Computed values

At the r2SCAN+rVV10 level, CrIn<sub>3</sub>Al<sub>8</sub>Sb<sub>12</sub>(1 -3 2) surface (P1) shows a surface energy of 0.69 J/m2.